DFT results

* Zr3NiO (#63), -1% biaxial strain parallel to (001): PBEsol volume 15.4 Å³ per atom
* Mn6BGe2 (#189), ε = +1.5% along [11-20], all other strain components zero: PBEsol magnetization M 0.78 μB/atom